r2SCAN+rVV10 gives an N atom (bonded to 2 H and C, and to Ru of the surface) of intact adsorbed MeNH2 on bare RuAl (110) substrate (coverage 1.00 per nm²) a bond length N-H of 1.01 Å, a bond length N-C of 1.48 Å, a bond length N-Ru (to the surface) of 2.22 Å and a height above the adsorbate-free surface's top heavy atom of 2.4 Å. r2SCAN ΔSCF on r2SCAN+rVV10 geometries gives a C atom (bonded to 2 H and C, and to Ga of the surface) of intact adsorbed C2H4 on amorphous InGaZnO4 surface with OH at an areal density of 6.9 nm⁻² (coverage 0.86 per nm²) (remark: its lab check passed, but had no case like this; one small patch, and a learned potential made the glass; the surface is metastable, as it has a lower form; a bond of the surface opens) a core-level C 1s binding energy (from the vacuum level of the adsorbate-free surface, calibrated to one measured line) of 288.65 eV. r²SCAN gives Ti-doped polar orthorhombic ZrO2 (Pca2₁) with Ti on 12.5% of cation sites (stress-free, one quasi-random Zr28Ti4O64 cell, uniform polarization reversal with the polar and spacer layers swapping roles) (remark: not checked against measurements) an energy of the reversed state relative to the start, with the dopants left in place of -3.0 meV per formula unit and a spontaneous polarization (half the charge switched along c) of 42.6 μC/cm². rev-vdW-DF2 on r2SCAN+rVV10 geometries predicts that single Zn adatom on suspended monolayer 1H (trigonal prismatic) MoS2 with one Mo site occupied by Re (remark: the same calculation in r2SCAN+rVV10 missed its lab check) has a binding energy (at its deepest site, against the free atom, positive if bound) of 0.15 eV, an energy relative to the free atom (at the transition state for passing through) of 4.42 eV, an energy relative to an adatom on the pristine sheet (at its deepest site) of 0.01 eV and an energy relative to an adatom on the pristine sheet (at the transition state for passing through) of 4.57 eV. LAK on r2SCAN+rVV10 geometries gives 2H-WS2 (space group P63/mmc) with Nb replacing 2% of the W atoms (3.7×10²⁰ cm⁻³) (bulk layered crystal, periodic array of neutral dopants, at the undoped r2SCAN+rVV10 lattice, no spin-orbit coupling) (remark: not checked against measurements) a shift of the valence band edge on doping (aligned at the host's cores) of 0.047 eV, a spectral weight kept by the valence band edge of 98 %, a share of the valence band edge on Nb of 2.3 %, a shift of the conduction band edge on doping (aligned at the host's cores) of 0.019 eV, a spectral weight kept by the conduction band edge of 99 % and a share of the conduction band edge on Nb of 0.5 %. scalar-relativistic LDA gives the Cl–Sc pair (neutral atoms, isolated) (lowest electronic state found, relative to the separate atoms) (remark: not checked against measurements) an interaction energy (0.15 Å apart) of 12194.1 eV, an interaction energy (0.2 Å apart) of 6999.0 eV, an interaction energy (0.25 Å apart) of 4486.4 eV, an interaction energy (0.3 Å apart) of 3013.5 eV, an interaction energy (0.35 Å apart) of 2059.6 eV and an interaction energy (0.4 Å apart) of 1457.5 eV. ωB97X-V predicts that the product complex of the gas-phase reaction CoCp(CO)2 + SiH(NH2)3 → CoH(CO)2 + Si(NH2)3(cyclo[CHCHCHCHCH]) (singlet; second reactant: a molecular model of a hydride on nitride; surface modeled: silicon nitride) has a Si-C distance (bond that the reaction forms) of 1.87 Å and a Si-C Mayer bond order (bond that the reaction forms) of 1.00. r²SCAN predicts that a defect pair of substitutional arsenic on the germanium site and an interstitial hydrogen atom in rutile GeO2 (P42/mnm, No. 136) (charge 0, atom: As with 6 O at 1.86 to 2.31 Å, part of the defect) has a Bader charge of As (ground state) of 1.91 e. r²SCAN gives tetragonal (P42/nmc) HfO2 with La on 12.5% of the cation sites, Ge on 6.25% of the cation sites and compensating vacancies on 3.12% of the O sites (stress-free, one quasi-random Hf26La4Ge2O62 cell) (remark: the same calculation in r2SCAN+rVV10 missed its lab check; the tetragonal cell is distorted, and is tetragonal only on average) a mean static permittivity (at fixed strain) of 32.5, a lowest principal static permittivity (at fixed strain) of 23.5, a middle principal static permittivity (at fixed strain) of 25.6 and a highest principal static permittivity (at fixed strain) of 48.4. LAK on r2SCAN geometries gives an O atom (bonded to 2 In and 2 Zn; 3.45 Å from the defect) at interstitial H (charge +1; as a hydroxyl; nearest metals In at 2.6 Å, Zn at 2.7 Å, In at 2.7 Å, In at 2.7 Å and In at 2.8 Å) in amorphous In-Ga-Zn oxide (In:Ga:Zn = 2:1:2) (remark: such values missed their lab check; a learned potential made the glass) a quadrupole coupling C_Q of ¹⁷O of -1.52 MHz. r2SCAN on r2SCAN+rVV10 geometries gives a surface O atom (bonded to 2 Al, and to C of the adsorbate; 1.9 Å below the adsorbate-free surface's top heavy atom) beside intact adsorbed CF2 on amorphous Al2O3 surface with OH at an areal density of 7.2 nm⁻² (coverage 0.90 per nm²) (remark: one small patch, and a learned potential made the glass; the surface is metastable, as it has a lower form; at best metastable, as a reacted form is lower; a bond of the surface opens) a Bader charge of O (ground state) of -1.45 e and a Bader charge of O (with the core hole, counting its charge) of -0.84 e. HSE06 on r2SCAN+rVV10 geometries gives the nonpolar orthorhombic Pbcn polymorph of HfO2 at an Sc cation fraction of 6.25% and a compensating O-vacancy site fraction of 1.56% (stress-free, one quasi-random Hf30Sc2O63 cell) (remark: not checked against measurements) an energy relative to the polar Pca21 phase of 17.6 meV per formula unit. HSE06-D3(BJ)//r2SCAN+rVV10 gives tetrakis(dimethylamido)hafnium adsorbed on a full inhibitor layer of ethanol (bound by EtOH + OH* → C2H5O* + H2O; 5.6 per nm²) on Cu2O(100) with 5.6 bridging OH/nm² (model of native copper oxide) (1.43 nm² cell) (remark: not checked against measurements) a molecular adsorption energy (negative if bound) of -0.65 eV. PBEsol ΔSCF on r2SCAN+rVV10 geometries gives a C atom (bonded to 3 H and N; C-N 1.42 Å; one of 2 alike) of intact adsorbed HfCp(NMe2)3 on Ru(0001), with a quarter layer of O in hcp hollows (2×2) (coverage 0.99 per nm²) (remark: its lab check passed, but had no case like this) a core-level C 1s binding energy (from the Fermi level, calibrated to one measured line) of 284.97 eV. HSE06 on r2SCAN geometries predicts that an O atom (bonded to 1 In and 3 Zn at 1.92 to 2.17 Å) in amorphous In-Ga-Zn-O (In:Ga:Zn = 5:1:6) (defect-free, quenched sample 3) (remark: such values missed their lab check; a learned potential made the glass; the sign means little, as η is near 1) has a quadrupole coupling C_Q of ¹⁷O of -2.73 MHz. r²SCAN predicts that C at the Σ19 (331)[1-10] symmetric tilt grain boundary in fcc Cu (one solute atom per 1.11 nm²) (remark: not checked against measurements) has a free-surface segregation energy from an interstitial site in bulk Cu (negative if bound) (solute at its most stable site on either fracture surface) of -0.63 eV.